First-principles data

At the r2SCAN+rVV10 level, the 155Gd Mössbauer spectrum of FrGdSe2 [R-3m] shows a Gd isomer shift relative to the SmPd₃ source of 0.53 mm/s, an eQV_zz(Gd) of 1.68 mm/s, a V_zz(Gd) of 3.83 ×10²¹ V/m² and a Gd-site field-gradient asymmetry parameter of 0.01.
According to r2SCAN, the 155Gd Mössbauer spectrum of LiGd2IrO6 [P21/c] has a Gd isomer shift relative to the SmPd₃ source of 0.54 mm/s, an eQV_zz(Gd) of -6.24 mm/s, a V_zz(Gd) of -14.2 ×10²¹ V/m² and a Gd-site field-gradient asymmetry parameter of 0.44.
At the r2SCAN level, the 155Gd Mössbauer spectrum of NaGd2CuS4 [Cmcm] shows a Gd isomer shift relative to the SmPd₃ source of 0.53 mm/s, an eQV_zz(Gd) of -0.80 mm/s, a V_zz(Gd) of -1.82 ×10²¹ V/m² and a Gd-site field-gradient asymmetry parameter of 0.27.
According to r2SCAN, 155Gd Mössbauer spectroscopy of gadolinium cobalt boride GdCo₁₂B₆ [R3̄m] has a Gd isomer shift relative to the SmPd₃ source of 0.48 mm/s, an eQV_zz(Gd) of -1.30 mm/s, a V_zz(Gd) of -2.96 ×10²¹ V/m² and a Gd-site field-gradient asymmetry parameter of 0.00.
At the r2SCAN level, 155Gd Mössbauer spectroscopy of rubidium lithium gadolinium fluoride Rb₂LiGdF₆ [Fm3̄m] shows a Gd isomer shift relative to the SmPd₃ source of 0.53 mm/s and an eQV_zz(Gd) of 0.00 mm/s.
According to r2SCAN, the 155Gd Mössbauer spectrum of Gd6PuO12 [R-3] has a Gd isomer shift relative to the SmPd₃ source of 0.53 mm/s.
According to r2SCAN, the 155Gd Mössbauer spectrum of Gd(IO3)3 [P21/c] has a Gd isomer shift relative to the SmPd₃ source of 0.59 mm/s, an eQV_zz(Gd) of 5.00 mm/s, a V_zz(Gd) of 11.4 ×10²¹ V/m² and a Gd-site field-gradient asymmetry parameter of 0.59.
According to r2SCAN+rVV10, 155Gd Mössbauer spectroscopy of GdOAt [P4/nmm] has a Gd isomer shift relative to the SmPd₃ source of 0.53 mm/s, an eQV_zz(Gd) of 7.19 mm/s, a V_zz(Gd) of 16.3 ×10²¹ V/m² and a Gd-site field-gradient asymmetry parameter of 0.00.
At the r2SCAN level, the 155Gd Mössbauer spectrum of GdNiSi2 [Cmcm] shows a Gd isomer shift relative to the SmPd₃ source of 0.57 mm/s, an eQV_zz(Gd) of 2.88 mm/s, a V_zz(Gd) of 6.55 ×10²¹ V/m² and a Gd-site field-gradient asymmetry parameter of 0.40.
According to r2SCAN, 155Gd Mössbauer spectroscopy of gadolinium bismuth oxide GdBiO₄ [P2₁/c] has a Gd isomer shift relative to the SmPd₃ source of 0.53 mm/s, an eQV_zz(Gd) of 4.70 mm/s, a V_zz(Gd) of 10.7 ×10²¹ V/m² and a Gd-site field-gradient asymmetry parameter of 0.66.
According to r2SCAN, the 155Gd Mössbauer spectrum of Gd2Pd2In [P4/mbm] has a Gd isomer shift relative to the SmPd₃ source of 0.26 mm/s, an eQV_zz(Gd) of 2.70 mm/s, a V_zz(Gd) of 6.13 ×10²¹ V/m² and a Gd-site field-gradient asymmetry parameter of 0.03.
At the r2SCAN level, the 155Gd Mössbauer spectrum of GdCuGe [P63/mmc] shows a Gd isomer shift relative to the SmPd₃ source of 0.51 mm/s, an eQV_zz(Gd) of -0.99 mm/s, a V_zz(Gd) of -2.24 ×10²¹ V/m² and a Gd-site field-gradient asymmetry parameter of 0.00.
According to r2SCAN, the 155Gd Mössbauer spectrum of RaGdSi4N7 [P63mc] has a Gd isomer shift relative to the SmPd₃ source of 0.38 mm/s, an eQV_zz(Gd) of -1.54 mm/s, a V_zz(Gd) of -3.49 ×10²¹ V/m² and a Gd-site field-gradient asymmetry parameter of 0.00.
According to r2SCAN, 155Gd Mössbauer spectroscopy of gadolinium technetium phosphide GdTc₂P₂ [I4/mmm] has a Gd isomer shift relative to the SmPd₃ source of 0.48 mm/s, an eQV_zz(Gd) of -7.24 mm/s, a V_zz(Gd) of -16.4 ×10²¹ V/m² and a Gd-site field-gradient asymmetry parameter of 0.00.
At the r2SCAN level, 155Gd Mössbauer spectroscopy of RbK₂Gd(PO₄)₂ [P3̄m1] shows a Gd isomer shift relative to the SmPd₃ source of 0.55 mm/s, an eQV_zz(Gd) of 1.08 mm/s, a V_zz(Gd) of 2.46 ×10²¹ V/m² and a Gd-site field-gradient asymmetry parameter of 0.00.
According to r2SCAN+rVV10, 155Gd Mössbauer spectroscopy of sodium gadolinium bromide Na₃GdBr₆ [P2₁/c] has a Gd isomer shift relative to the SmPd₃ source of 0.52 mm/s, an eQV_zz(Gd) of -0.98 mm/s, a V_zz(Gd) of -2.23 ×10²¹ V/m² and a Gd-site field-gradient asymmetry parameter of 0.55.
At the r2SCAN level, 155Gd Mössbauer spectroscopy of gadolinium palladium silicide Gd₂Pd₆Si [R3̄m] shows a Gd isomer shift relative to the SmPd₃ source of 0.23 mm/s, an eQV_zz(Gd) of 0.83 mm/s, a V_zz(Gd) of 1.88 ×10²¹ V/m² and a Gd-site field-gradient asymmetry parameter of 0.00.
At the r2SCAN level, 155Gd Mössbauer spectroscopy of barium gadolinium tungsten oxide Ba₆Gd₂W₃O₁₈ [R3̄m] shows a Gd isomer shift relative to the SmPd₃ source of 0.44 mm/s, an eQV_zz(Gd) of 0.59 mm/s, a V_zz(Gd) of 1.33 ×10²¹ V/m² and a Gd-site field-gradient asymmetry parameter of 0.00.
At the r2SCAN+rVV10 level, 155Gd Mössbauer spectroscopy of europium gadolinium silver telluride EuGdAgTe₃ [P2₁/m] shows a Gd isomer shift relative to the SmPd₃ source of 0.55 mm/s, an eQV_zz(Gd) of -1.39 mm/s, a V_zz(Gd) of -3.17 ×10²¹ V/m² and a Gd-site field-gradient asymmetry parameter of 0.47.
According to r2SCAN+rVV10, the 155Gd Mössbauer spectrum of C2H7GdO8S [P-1] has a Gd isomer shift relative to the SmPd₃ source of 0.62 mm/s, an eQV_zz(Gd) of 2.43 mm/s, a V_zz(Gd) of 5.52 ×10²¹ V/m² and a Gd-site field-gradient asymmetry parameter of 0.48.
According to r2SCAN, the 155Gd Mössbauer spectrum of K3Gd(PO4)2 [P21/m] has a Gd isomer shift relative to the SmPd₃ source of 0.60 mm/s, an eQV_zz(Gd) of -6.26 mm/s, a V_zz(Gd) of -14.2 ×10²¹ V/m² and a Gd-site field-gradient asymmetry parameter of 0.04.
According to r2SCAN+rVV10, the 155Gd Mössbauer spectrum of CsGdZnPo3 [Cmcm] has a Gd isomer shift relative to the SmPd₃ source of 0.54 mm/s, an eQV_zz(Gd) of 2.10 mm/s, a V_zz(Gd) of 4.76 ×10²¹ V/m² and a Gd-site field-gradient asymmetry parameter of 0.36.
According to r2SCAN, 155Gd Mössbauer spectroscopy of GdAg₃P₂S₈ [C2/c] has a Gd isomer shift relative to the SmPd₃ source of 0.59 mm/s, an eQV_zz(Gd) of 4.07 mm/s, a V_zz(Gd) of 9.25 ×10²¹ V/m² and a Gd-site field-gradient asymmetry parameter of 0.68.
According to r2SCAN, 155Gd Mössbauer spectroscopy of Gd₂YMg₃AuGa₂ [Amm2] has a Gd isomer shift relative to the SmPd₃ source of 0.38 mm/s, an eQV_zz(Gd) of -3.91 mm/s, a V_zz(Gd) of -8.89 ×10²¹ V/m² and a Gd-site field-gradient asymmetry parameter of 0.82.